Calculated properties

compound, space group, theory, calculated band gap [eV]
monoclinic VCrLa2O6, P21/c, HSE06, 2.74